DFT results

Within DFT (r2SCAN), Si(SeO3)2 (space group P63mc, #186) is found to have a formation energy per atom of -1.27 eV atom⁻¹. K2O (potassium oxide) (space group Pnma, #62) was studied in r2SCAN, harmonic, where its lowest zone-centre optical mode frequency calculated with r2SCAN (negative if imaginary) equals 66 cm^-1, its highest optical phonon frequency at the Gamma point calculated with r2SCAN without LO/TO splitting equals 330 cm^-1, its minimum r2SCAN phonon frequency at cell-doubling zone-boundary points (negative if imaginary) equals 40 cm^-1, its r2SCAN most negative phonon frequency (0 if no imaginary modes) equals 0 cm^-1, its highest r2SCAN phonon frequency equals 375 cm^-1 and its mean vibrational frequency from the r²SCAN functional equals 165 cm^-1. Within hybrid DFT (HSE06), FeMo2O4 (space group I41/amd) is found to have an average altermagnetic splitting ⟨ΔE⟩ from HSE06 of 0.058 eV. the hafnium molybdenum nitride Hf3MoN6 (space group Ia-3, #206) was studied in r2SCANh, where its volume per atom equals 12.1 Å^3/atom.